crystal  system  theory  remark  q_Bader(Zn) [e]  total Bader charge of the ligands [e]  Zn atom outward displacement [angstrom]  minimum bond length of the Zn atom to the surface [angstrom]  number of remaining Zn–surface bonds
fluorinated (10-10) facet of wurtzite-phase ZnO carrying 11.9 F per square nanometre  top Zn atom (originally bonded to 4 F and 1 O) carrying 2 OH (the surface has 2 F fewer), 1.34 nm² supercell  r2SCAN+rVV10  the surface is metastable, as it has a lower form  1.40  -1.28  -0.01  1.97  3